Simulation summary

Formula	Space group	Theory	Bulk modulus [GPa]
Na2Ti4O9	P21/m	r²SCAN+rVV10	90